Computed values

[GGA-PBEsol] RbAgZnSe2 (space group C2/m), Pb substituting for Ag, 1 in 6: substitutional energy = 0.80 eV